Simulation summary

r2SCAN meta-GGA gives HfZrTiNiPd₃As₄ in #6 a Drude plasma energy ħΩ_p of 0.78 eV, a Fermi velocity vF (rms) of 2.12 ×10⁵ m/s, a λ × ρ0 of 185 ×10⁻¹⁶ Ω m², a lowest plasma frequency ωp of 0.55 eV, a maximum Drude plasma frequency of 0.98 eV and a ρλ along the most favorable axis of 117 ×10⁻¹⁶ Ω m².

r2SCAN meta-GGA predicts that CoCu₃Be₄ in #123 has an E_form of -0.15 eV atom⁻¹.

r2SCAN meta-GGA gives MoB2O6 in C2 a shortest B–O bond length of 1.40 Å and a shortest Mo–O bond length of 1.76 Å.

r2SCAN+rVV10 predicts that Ag2ZnP2S6 in C2/c has an electron mass parallel to the b-axis of 0.22 m0, an electron effective mass at 2° from the normal to the bc plane of 0.24 m0 and an electron m* at 2° relative to the c axis of 1.9 m0.